Computed values

r2SCAN+rVV10 with HSE06 band edges gives Cc Cu2SiSe3(010) on R-3 TiNb3O6(10-11) a valence-band edge of Cu$_{2}$SiSe$_{3}$ above that of TiNb$_{3}$O$_{6}$ of 0.421 eV and a conduction-band edge of Cu$_{2}$SiSe$_{3}$ above that of TiNb$_{3}$O$_{6}$ of 0.486 eV.
r2SCAN+rVV10 with HSE06 band edges gives a rhombohedral Bi$_{2}$Te$_{2}$Se (0001)/trigonal AgScSe$_{2}$ (10$\bar{1}$0) junction a valence-band edge of Bi$_{2}$Te$_{2}$Se above that of AgScSe$_{2}$ of -0.318 eV and a conduction-band edge of Bi$_{2}$Te$_{2}$Se above that of AgScSe$_{2}$ of -1.37 eV.
r2SCAN predicts that tetragonal MgHgSe$_{2}$ (I$\bar{4}$2d, tetragonal) has a density of 5.71 g/cm3, an energy above the lowest-energy combination of other phases of 17 meV atom⁻¹ and an E$_{coh}$ per atom of 2.66 eV per atom.
r2SCAN+rVV10 gives orthorhombic InS (010) grown on tetragonal InGaSb$_{2}$ (100) [zincblende (110)], fit 2 an ideal work of separation (W$_{sep}$) of 0.731 J/m2, a d$_{min}$ (film–substrate) of 2.36 angstrom and an interface dipole of 1.16 eV.
r2SCAN+rVV10 predicts that rocksalt lead(II) telluride has a net magnetic moment μ of 0.00 μB/atom.
r2SCAN gives Mn3Co4Ga (I4/mmm) an incompressibility of 198 GPa.
r2SCAN+rVV10 predicts that cubic BaF$_{2}$ (110) grown on cubic InP (110) has an ideal work of separation (W$_{sep}$) of 0.674 J/m2, a d$_{min}$ (film–substrate) of 2.23 angstrom and an interface dipole of -2.70 eV.
r2SCAN predicts that PdSn on amorphous Al2O3 (remark: a learned potential made the glass) has a vacuum work function of the separated metal slab of 4.36 eV and a work of adhesion W$_{ad}$ for rigid separation of 0.347 J/m2.
r2SCAN+rVV10 gives zincblende zinc(II) selenide (F$\bar{4}$3m, cubic) a −ΔE for reaction with Mg(s) of 1.29 eV per Mg atom and a first-stage gravimetric Mg uptake capacity of 16.8 %.
r2SCAN predicts that monoclinic FeSbTe (P2$_{1}$/c, monoclinic) has a lattice mismatch strain with the InP(001) substrate at the best simple match of 7.9 %.
r2SCAN predicts that Bi on In$_{2}$AsP (001) has a specific interface energy γ$_{i}$ of 0.521 J/m2.
r2SCAN+rVV10 predicts that tetragonal MnIr (101) grown on cubic LaMg$_{3}$ (111) has an ideal work of separation (W$_{sep}$) of 3.20 J/m2, a d$_{min}$ (film–substrate) of 2.66 angstrom and a contact potential V$_{c}$ of 1.33 eV.